DFT results

With HSE06, we obtain for rubidium tetrafluorozincate in I4/mmm (at the lattice parameters of Rb2CdF4) a theoretical smallest direct gap of 7.226 eV.
Calculations on TiTa2Nb3 in P4/mmm with r²SCAN yield a volume of 17.9 Å³ per atom.
Calculations on VWS2Se2 in P-6m2 with r²SCAN (remark: doubtful: the gap is so narrow that the bands may be crossed or inverted) yield a theoretical band gap of 0.09 eV.
With HSE06, we obtain for In2Al2PAsSb2 in Cm a theoretical band gap of 0.41 eV.
Calculations on Ti3TaGa2N2 (titanium tantalum gallium nitride) in P3m1 with PBEsol yield an elastic constant C33 of 311.5 GPa, an elastic constant C44 of 133.9 GPa, a Poisson's ratio (Hill average) of 0.243, a longitudinal speed of sound in a polycrystal of 6.515 km/s, a transverse speed of sound in a polycrystal of 3.797 km/s and an elastic Debye temperature of 534.8 K.
Calculations on Ag4C2S5O in P1 with r²SCAN (remark: doubtful) yield a hole mass (harmonic mean over directions) of 1.139 m_e.
With PET-MAD-S 1.6 (machine-learned potential), we obtain for Zn2Mg2S3Te in P3m1 a formation energy of -1.12 eV per atom.
With HSE06, we obtain for CsKAuSb (cesium potassium gold antimonide) in P21/m a theoretical band gap of 1.15 eV.